First-principles data

DFT (PBE) gives Ga2 In1 N3 in P-3m1, trigonal (remark: doubtful: the gap is so narrow that the bands may be inverted) an electron band mass of 0.21 m0.